DFT results

| Compound | System | Theory | Remark | E_mix (reference: InCl and InBr sheets of the same type) [meV/atom] |
|---|---|---|---|---|
| In4Br3Cl | nanosheet | DFT-PBE | doubtful: the cell and its end members may not have kept one structure | 4.400 |